Simulation summary

tungsten difluoride dioxide in #63
functional: HSE06 hybrid DFT
calculated layer band gap: 4.16 eV

La2Zr2O7 in Fd-3m, N on O's site, site 48f at 0.42 0.12 0.12, in the growth that favours it most
functional: r2SCAN with HSE06 band edges
formation energy with Fermi level at valence band top (charge +3): -3.61 eV
formation energy with Fermi level at valence band top (charge +2): -1.86 eV
formation energy with Fermi level at valence band top (charge 0): 2.11 eV
formation energy with Fermi level at valence band top (charge -1): 4.11 eV